MACE-MPA-0 (machine-learned potential) gives Mn3Ni7 [C2/m] (remark: not the ground state) a Hill-averaged shear modulus G_H of 86.77 GPa, a Young's modulus (Voigt–Reuss–Hill average) of 222.3 GPa, a Poisson's ratio ν_H in the Hill approximation of 0.281, a v_L (polycrystal) of 5.883 km s⁻¹, a transverse acoustic velocity v_T in polycrystalline form of 3.248 km s⁻¹ and a θ_D^el of 475.7 K. PET-OMat-S (machine-learned potential) predicts that Na2Pt4SeS5 [Cm] (remark: without LO-TO splitting) has a highest optical phonon frequency at Γ of 340 cm-1. MACE-MPA-0 (machine-learned potential) gives MoGa [Pm-3m, No. 221] a ΔE (vs. I41/amd phase) of 49.75 meV atom⁻¹. HLE17 gives Ag2SrCaMg2Si2N6 [C2, No. 5] a computed smallest direct gap of 2.031 eV. HSE06 predicts that CsCl-type cobalt monosilicide (in the ferromagnetic phase) has a near-Fermi-level density of states (DOS, window half-width ≈ 0.4 eV) of 0.105 states/eV per atom, a spin polarization near E_F of 47.11 % and a max. atomic spin moment m_s of 1.078 μ_B. r2SCAN predicts that HfMnCoRh [F-43m, No. 216] (+1% axial strain in the [001] direction) has a volumetric mass density of 11.03 g cm⁻³, an average nearest-neighbor distance of 2.684 Å, a shortest Hf nearest-neighbour distance of 2.684 Å, a longest Hf bond length in the first coordination shell of 2.684 Å and an average strain perpendicular to the loading direction of -0.396 %. PBEsol predicts that Cs2Rb2KCuAs2 [R-3m, No. 166] has a directionally averaged hole effective mass (harmonic mean) of 1.338 mₑ. HSE06 predicts that RuAgF6 [R-3] (+1.2% uniaxial strain along [0001]) has a magnetic moment per atom of 0.38 μB/atom.